Simulation summary

rev-vdW-DF2 gives the reaction Rh(CH2CHCH2)(CO)2(g) + 5/2 chd(g) → Rh(s) + 5/2 C6H6(g) + CH3CHCH2(g) + 2 CO(g) + 2 H2(g) (chd: 1,3-cyclohexadiene) (remark: this method missed its lab check, putting depositions too far uphill) a ΔEel for the reaction of 0.19 eV, a Gibbs free energy of reaction at 200 °C and 1 bar partial pressure of each gas of -2.72 eV, a Gibbs free energy of reaction at 300 °C and 1 bar partial pressure of each gas of -3.22 eV and a Gibbs free energy of reaction at 400 °C and 1 bar partial pressure of each gas of -3.72 eV.
optB88-vdW//rev-vdW-DF2 predicts that the reaction Ru(C6H6)(chd)(g) + 12 HCOOH(g) → Ru(s) + 24 CO(g) + 19 H2(g) (chd: 1,3-cyclohexadiene) (remark: this method missed its lab check, putting depositions too far uphill) has a ΔEel for the reaction of 26.56 eV, a Gibbs free energy of reaction at 200 °C and 1 bar partial pressure of each gas of 1.54 eV, a Gibbs free energy of reaction at 300 °C and 1 bar partial pressure of each gas of -2.64 eV and a Gibbs free energy of reaction at 400 °C and 1 bar partial pressure of each gas of -6.84 eV.
r²SCAN+rVV10//rev-vdW-DF2 predicts that Mo(s) formation from Mo(PF3)6(g) and 18 CH3CH2OH(g) with 18 CH3CHO(g), 6 PH3(g) and 18 HF(g) as by-products (remark: this method missed its lab check, putting depositions too far uphill) has a ΔEel for the reaction of 31.26 eV, a Gibbs free energy of reaction at 200 °C and 1 bar partial pressure of each gas of 10.52 eV, a Gibbs free energy of reaction at 300 °C and 1 bar partial pressure of each gas of 6.96 eV and a Gibbs free energy of reaction at 400 °C and 1 bar partial pressure of each gas of 3.39 eV.